First-principles data

crystal & space group & method & result \\
\hline
DyFMoO$_4$ & P2$_1$/c & r²SCAN shifted to the HSE06 gap & refractive index at 589 nm (at 27° from c) 1.96; refractive index at 589 nm (at 51° from a) 2.01; refractive index at 589 nm (along b) 2.03 \\
AgInS$_4$Sn & Imma & r²SCAN shifted to the HSE06 gap & refractive index at 589 nm (along a) 2.91; refractive index at 589 nm (along b) 2.93; refractive index at 589 nm (along c) 2.91 \\
Cd$_2$Cs$_2$PbS$_4$ & C2/m & r²SCAN+rVV10 shifted to the HSE06 gap & refractive index at 589 nm (nearly perpendicular to the ab plane) 2.43; refractive index at 589 nm (at 8° from a) 2.49; refractive index at 589 nm (along b) 2.51 \\
Na2USnS4 & P2/m & r²SCAN shifted to the HSE06 gap & refractive index at 589 nm (nearly perpendicular to the bc plane) 2.47; refractive index at 589 nm (at 3° from c) 2.94; refractive index at 589 nm (along b) 3.04 \\
Ca$_4$FeN$_4$ & Ibca & r²SCAN shifted to the HSE06 gap & refractive index at 589 nm (along a) 3.25; refractive index at 589 nm (along b) 3.25; refractive index at 589 nm (along c) 3.43 \\
At$_2$ClK$_3$ & P$\bar{3}$m1 & r²SCAN+rVV10 shifted to the HSE06 gap & refractive index at 589 nm (across c) 1.80; refractive index at 589 nm (along c) 1.81 \\
wurtz-kesterite Ag$_2$CdS$_4$Sn & - & r²SCAN+rVV10 shifted to the HSE06 gap & refractive index at 589 nm (along b) 2.67; refractive index at 589 nm (at 29° from c) 2.69; refractive index at 589 nm (at 11° from a) 2.74 \\
Rb2TlF3 & C2/m & r²SCAN shifted to the HSE06 gap & refractive index at 589 nm (perpendicular to the ab plane) 1.66; refractive index at 589 nm (along a) 1.67; refractive index at 589 nm (along b) 1.67 \\